Calculated properties

neutral complex [Hf(C4H3O6)(OH)(H2O)3] in water, capped octahedral, singlet, ligand bound by 1 alcohol O and 2 carboxyl O, protonated at alcohol O; ligand, in any protonation state: L-tartrate; ωB97M-V/SMD//B3LYP-D4 with no outer waters; IAO partial charge of Hf 1.75 e; intrinsic atomic orbital charge on the L-tartrate ligand -1.91 e; IAO charge per coordinated H2O (avg.) 0.21 e; IAO partial charge of the OH ligand -0.48 e; partial charge on the most positive H atom from intrinsic atomic orbital analysis 0.448 e
wurtzite AlN with compensating vacancies on 4.17% of the cation sites and compensating vacancies on 4.17% of the N sites, stress-free, Al46N46 cell, uniform polarization reversal through the layered hexagonal structure; r2SCAN meta-GGA (remark: the same calculation in r2SCAN+rVV10 missed its lab check; real films switch at far lower fields); intrinsic coercive field from the maximum slope of the switching path, forward 27.8 MV/cm; ideal coercive field from the steepest point of the switching energy profile, backward 27.4 MV/cm